With dielectric-dependent r2SCAN hybrid on r2SCAN geometries, we obtain for Ge on P's site at the P core of the 30° Shockley partial in InP in F-43m (Burgers vector 1/6⟨112⟩, line along ⟨110⟩, glide plane (111), core structure: glide set, with its core atoms paired along the line, one defect per 16.7 Å of line) (remark: the same calculation in r2SCAN missed its lab check in Si; includes the potential of a charged line, which depends on the cell) a defect–dislocation binding energy for q = -1, positive for attraction of 0.65 eV.

Calculations on Nb_Ru at an edge ⟨a⟩ dislocation with a prismatic glide plane in hexagonal ruthenium metal in P63/mmc, no. 194 (Burgers vector 1/3⟨11-20⟩, line along [0001], glide plane (1-100), one defect per 8.5 Å of line) with r2SCAN on PBEsol geometries (remark: this method missed its lab check in other metals) yield a defect–dislocation binding energy, positive for attraction of 1.23 eV.

Calculations on nickel replacing tungsten at the pure screw (1/2)⟨111⟩ dislocation in cubic wolfram in Im-3m, no. 229 (Burgers vector 1/2⟨111⟩, line along ⟨111⟩, one defect per 8.2 Å of line) with r2SCAN on PBEsol geometries (remark: this method missed its lab check) yield a defect–dislocation binding energy, positive for attraction of 1.07 eV.

Calculations on B dopant on the Si sublattice at the C core of the 90° Shockley partial on the basal plane in hexagonal carborundum in P63mc, no. 186 (4H polytype, Burgers vector 1/3⟨1-100⟩, line along ⟨11-20⟩, glide plane (0001), core structure: glide set, with the double-period reconstruction, one defect per 12.3 Å of line) with r2SCAN (remark: this method missed its lab check in Si) yield a defect–dislocation binding energy for q = -1, positive for attraction of 0.46 eV and a defect–dislocation binding energy for q = 0, positive for attraction of 1.28 eV.

With RPBE on PBEsol geometries, we obtain for sulfur replacing molybdenum at the pure edge (1/2)⟨111⟩ dislocation in cubic molybdenum in Im-3m, no. 229 (Burgers vector 1/2⟨111⟩, line along ⟨112⟩, glide plane (110), one defect per 7.7 Å of line) (remark: the same calculation in r2SCAN missed its lab check in other metals) a defect–dislocation binding energy, positive for attraction of 1.83 eV.

With dielectric-dependent r2SCAN hybrid on r2SCAN geometries, we obtain for interstitial nitrogen atom at a 30° Shockley partial dislocation in cubic elemental silicon in Fd-3m, no. 227 (Burgers vector 1/6⟨112⟩, line along ⟨110⟩, glide plane (111), core structure: glide set, with its core atoms paired along the line, one defect per 15.4 Å of line) (remark: the same calculation in r2SCAN missed its lab check) a defect–dislocation binding energy for q = 0, positive for attraction of 1.26 eV.

With r2SCAN, we obtain for Sb on Ge's site at the perfect screw dislocation in Ge in Fd-3m (Burgers vector 1/2⟨110⟩, line along ⟨110⟩, core structure: glide set, reconstructed with a double period, one defect per 16.1 Å of line) (remark: this method missed its lab check in Si; the clean dislocation would itself be charged) a defect–dislocation binding energy for q = +1, positive for attraction of 0.25 eV.

With r2SCAN, we obtain for substitutional Ni on the Ga site at a mixed-type threading dislocation with b = a + c in hexagonal gallium(III) nitride in P63mc, no. 186 (Burgers vector 1/3⟨11-23⟩, line along [0001], glide plane (1-100), lowest core structure found, one defect per 10.4 Å of line) (remark: this method missed its lab check in Si; may not be converged with the cell's size; the clean core glided as it trapped holes) a binding energy to the dislocation (positive = attractive) at a Fermi level 0.5 eV above the VBM of 1.51 eV and a binding energy to the dislocation (positive = attractive) at a Fermi level 1.99 eV above the VBM of 1.56 eV.

With RPBE on PBEsol geometries, we obtain for interstitial B at the 1/2⟨111⟩ screw dislocation in Ta in Im-3m (Burgers vector 1/2⟨111⟩, line along ⟨111⟩, one defect per 8.5 Å of line) (remark: the same calculation in r2SCAN missed its lab check) a defect–dislocation binding energy, positive for attraction of 0.65 eV.

Calculations on iron replacing copper at the 60-degree (1/2)⟨110⟩ dislocation in cubic copper in Fm-3m, no. 225 (Burgers vector 1/2⟨110⟩, line along ⟨110⟩, glide plane (111), one defect per 7.6 Å of line) with PBEsol (remark: the same calculation in r2SCAN missed its lab check; only the best place tried, as it's hardly bound or is repelled) yield a defect–dislocation binding energy, positive for attraction of 0.01 eV.

Calculations on substitutional As on the Ga site at the Ga-core 30° Shockley partial in cubic gallium(III) arsenide in F-43m, no. 216 (Burgers vector 1/6⟨112⟩, line along ⟨110⟩, glide plane (111), core structure: glide set, with its core atoms paired along the line, one defect per 16.0 Å of line) with HSE06 on r2SCAN geometries (remark: the same calculation in r2SCAN missed its lab check in Si; includes the potential of a charged line, which depends on the cell) yield a binding energy to the dislocation (positive = attractive) at a Fermi level 0.42 eV above the VBM of 1.69 eV and a binding energy to the dislocation (positive = attractive) at a Fermi level 1.27 eV above the VBM of 1.10 eV.

With RPBE on PBEsol geometries, we obtain for niobium replacing rhodium at the 60-degree (1/2)⟨110⟩ dislocation in cubic metallic rhodium in Fm-3m, no. 225 (Burgers vector 1/2⟨110⟩, line along ⟨110⟩, glide plane (111), one defect per 8.0 Å of line) (remark: the same calculation in r2SCAN missed its lab check in other metals) a defect–dislocation binding energy, positive for attraction of 0.35 eV.